compound; method; remark; static k value
amorphous SiO2-GeO2-ZrO2 (30 mol% GeO2 and 12 mol% ZrO2, balance SiO2); DFT-r2SCAN; a learned potential made the glass; 5.24
amorphous N50Si43O7 (mass density 2.838 g cm⁻³); DFT-r2SCAN; a learned potential made the glass; 7.91
amorphous Sb26Ge20Se54; DFT-r2SCAN; a learned potential made the glass; 22.7
amorphous Se46Te29Ge25; DFT-r2SCAN; a learned potential made the glass; 12.9
amorphous SiO2-MgO (molar ratio 64:36); DFT-r2SCAN; a learned potential made the glass; 5.93
amorphous ZnO-SiO2-WO3 (molar ratio 58:30:12); DFT-r2SCAN; a learned potential made the glass; 9.21
amorphous La2O3-doped SiO2 (13.6 mol% La2O3); DFT-r2SCAN; a learned potential made the glass; 7.68
amorphous Ta73La27 oxide; DFT-r2SCAN; a learned potential made the glass; 17.3
amorphous Se75S20As5; DFT-r2SCAN; a learned potential made the glass; 7.87
amorphous Zn69W20Ge11 oxide; DFT-r2SCAN; a learned potential made the glass; 11.8
amorphous Si50K30Ge20 oxide; DFT-r2SCAN; a learned potential made the glass; 5.50
silicon boron oxynitride glass (Si₀.₆₅B₀.₃₅O₁.₂₈₂N₀.₃₆₂); DFT-r2SCAN; a learned potential made the glass; 4.44
amorphous Si56Y30Al14 oxynitride with 18% N; DFT-r2SCAN; a learned potential made the glass; 9.40
amorphous B2O3-Y2O3 (39 mol% Y2O3, balance B2O3); DFT-r2SCAN; a learned potential made the glass; 9.96
amorphous ZnO-GeO2-WO3-Al2O3 (molar ratio 53.6:30.9:12.4:3.1); DFT-r2SCAN; a learned potential made the glass; 12.1
amorphous S50Ge28Te22; DFT-r2SCAN; a learned potential made the glass; 8.60
amorphous ZrO2-Ta2O5 (molar ratio 76.5:23.5); DFT-r2SCAN; a learned potential made the glass; 22.1
amorphous Zr50Ti40Bi10 oxide; DFT-r2SCAN; a learned potential made the glass; 26.2
amorphous La27Ti25Zr25Hf23 oxide; DFT-r2SCAN; a learned potential made the glass; 23.1
amorphous ZnO-GeO2-WO3-MgO (molar ratio 50:25:20:5); DFT-r2SCAN; a learned potential made the glass; 9.45
amorphous Si48Se30As22; DFT-r2SCAN; a learned potential made the glass; 10.2
amorphous HfO2-TiO2-La2O3-BaO (molar ratio 53.3:24.4:11.1:11.1); DFT-r2SCAN; a learned potential made the glass; 19.3
amorphous Ta75Ti25 oxide; DFT-r2SCAN; a learned potential made the glass; 22.5
amorphous SiO2-B2O3-ZnO-Al2O3 (molar ratio 59.5:13.1:21.4:6); DFT-r2SCAN; a learned potential made the glass; 4.78